[DFT-r2SCAN] BaSr3Sn2 [Pmc21]: rms displacement at 298 K (Sn, a) = 0.118 Å, rms displacement at 298 K (Sn, b) = 0.118 Å, rms displacement at 298 K (Sn, c) = 0.128 Å
[r2SCAN+U] ZnNiPtO4 [Imma]: rms displacement at 298 K (Zn, a) = 0.084 Å, rms displacement at 298 K (Zn, b) = 0.069 Å, rms displacement at 298 K (Zn, c) = 0.074 Å, rms displacement at 298 K (Ni, a) = 0.067 Å, rms displacement at 298 K (Ni, b) = 0.065 Å, rms displacement at 298 K (Ni, c) = 0.066 Å
[DFT-r2SCAN] ErBi2O4I [P4/mmm]: rms displacement at 298 K (Er, c) = 0.088 Å, rms displacement at 298 K (Er, perpendicular to c) = 0.071 Å, rms displacement at 298 K (Bi, c) = 0.077 Å, rms displacement at 298 K (Bi, perpendicular to c) = 0.074 Å, rms displacement at 298 K (O, c) = 0.095 Å, rms displacement at 298 K (O, perpendicular to c) = 0.080 Å
[DFT-r2SCAN] AsBaGaO [P63mc, hexagonal]: rms displacement at 298 K (Ba, c) = 0.107 Å, rms displacement at 298 K (Ba, perpendicular to c) = 0.094 Å, rms displacement at 298 K (Ga, c) = 0.089 Å, rms displacement at 298 K (Ga, perpendicular to c) = 0.097 Å, rms displacement at 298 K (As, c) = 0.092 Å, rms displacement at 298 K (As, perpendicular to c) = 0.090 Å
[DFT-r2SCAN] AgInO8Se2 [C2/m, monoclinic]: rms displacement at 298 K (Ag, a) = 0.156 Å, rms displacement at 298 K (Ag, b) = 0.200 Å, rms displacement at 298 K (Ag, c) = 0.118 Å, rms displacement at 298 K (In, a) = 0.100 Å, rms displacement at 298 K (In, b) = 0.092 Å, rms displacement at 298 K (In, c) = 0.107 Å
[DFT-r2SCAN] montebrasite (AlHLiO5P): rms displacement at 298 K (O, a) = 0.072 Å, rms displacement at 298 K (O, b) = 0.074 Å, rms displacement at 298 K (O, c) = 0.077 Å
[DFT-r2SCAN] BCu2InSe4 [I-4, tetragonal]: rms displacement at 298 K (Cu, c) = 0.123 Å, rms displacement at 298 K (Cu, perpendicular to c) = 0.128 Å, rms displacement at 298 K (In, c) = 0.097 Å, rms displacement at 298 K (In, perpendicular to c) = 0.103 Å, rms displacement at 298 K (B, c) = 0.090 Å, rms displacement at 298 K (B, perpendicular to c) = 0.093 Å
[DFT-r2SCAN] Fe3Ga4 [C2/m]: rms displacement at 298 K (Fe, a) = 0.073 Å, rms displacement at 298 K (Fe, b) = 0.072 Å, rms displacement at 298 K (Fe, c) = 0.072 Å, rms displacement at 298 K (Ga, a) = 0.090 Å, rms displacement at 298 K (Ga, b) = 0.093 Å, rms displacement at 298 K (Ga, c) = 0.093 Å